Simulation summary

Experimentally, CdI2 (CdI2 type, P-3m1) has a bulk modulus of 18.04 GPa (298 K, isothermal, Hill average of single-crystal elastic constants, Brillouin scattering).
Q: What does rVV10 give for CdI₂ in P4₂/nmc, No. 137?
A: The bulk modulus is 17 GPa.

Q: What does PET-OMat-S (machine-learned potential) give for Ti₃Pd₄NiSi₈ in Pm, No. 6?
A: The bulk modulus is 141 GPa.

Q: What does MACE-MPA-0+D3(BJ) (machine-learned potential) give for 1T-SnSe₂ in P3̄m1, No. 164?
A: The bulk modulus is 27 GPa.

Task: estimate the Stillinger-Weber (force field) result for Cd₂Zn₂Se₂TeS in P3, No. 143.
Answer: bulk modulus 64 GPa